Simulation summary

Compound	Functional	Result
NV⁻ in diamond with side Si+Si and back Si at (+0.5, +0.5, 0)% strain, 2.4% ¹³C and 4.7% ²⁹Si	VASP (PBE) and PyCCE	contact coupling a of ¹³C at C1 135 MHz; nuclear memories per centre 0.716; Ramsey time T2* 1.17 µs; Hahn-echo time T2 0.422 ms
NV defect (q = −1) in 3C-SiC with strain components of +2%, +2% and +2% and isotopic fractions of 0.53% carbon-13 and 3.8% silicon-29	VASP (HSE06) and PyCCE	contact coupling a of ¹³C at C1 47.3 MHz; nuclear memories per centre 0.414; Ramsey time T2* 2.80 µs